First-principles data

compound	system	method	remark	log10 of the rate constant of molecular desorption in s⁻¹ (150 °C)
amorphous HfO₂ surface with an OH density of 6.7 nm⁻²	tetrakis(dimethylamido)hafnium adsorbed on a full inhibitor layer of HCOOH (bound by HCOOH + OH* → CHO2* + H2O; 6.7 per nm²), less one molecule per cell,, 1.19 nm² cell	transition-state theory on rev-vdW-DF2//r2SCAN+rVV10	not checked against measurements; one patch of a glass that a learned potential made; with estimated vibrations	12.8